{"formula": "Zr₆RhAs₂", "sg": "No. 157", "case": "neutral Zr vacancy defect (Vac_Zr) (13-fold site), 27-atom cell, chemical potentials of the pure elements", "xc": "DFT-HSE06", "remark": "doubtful: it includes the strain energy of another functional's geometry", "formation energy [eV]": 3.19}
{"formula": "PtAu", "sg": "No. 194", "case": "(101̄0) face, slab thickness = 7.3 Å", "xc": "DFT-HSE06", "remark": "doubtful: it includes the strain energy of another functional's geometry", "surface energy [J/m²]": 1.15}
{"formula": "ilmenite-type ZnSiO₃", "sg": "No. 148", "case": "Pt incorporated on the Zn sublattice (Pt_Zn), 12.5% Pt doping", "xc": "DFT-r2SCAN", "calculated widest gap near the Fermi level [eV]": 1.876, "calculated gap between filled and empty levels [eV]": 1.876}
{"formula": "BaAg₂GeSe₄", "sg": "No. 23", "case": "Bi incorporated on the Se sublattice (Bi_Se), substitution level 1/16", "xc": "DFT-r2SCAN", "substitution energy [eV]": 2.19}
{"formula": "LaRuPdSi₂", "sg": "No. 119", "case": "(1 0 0) face, slab thickness = 12.3 Å", "xc": "DFT-HSE06", "calculated band gap [eV]": 0.00}
{"formula": "Sn₅S₈Se₂", "sg": "No. 12", "xc": "rVV10", "remark": "without LO-TO splitting", "highest zone-center phonon [cm⁻¹]": 304}
{"formula": "Ga₂BN₃", "sg": "No. 44", "case": "neutral Ga on the N site (Ga_N) (next to 1 B), 30-atom simulation cell", "xc": "DFT-r2SCAN", "largest shift of a host atom [Å]": 0.861}
{"formula": "Cd₃Hg₂Se₅", "sg": "No. 160", "case": "(112̄0) face, slab thickness = 6.5 Å", "xc": "DFT-r2SCAN", "surface energy [J/m²]": 0.32}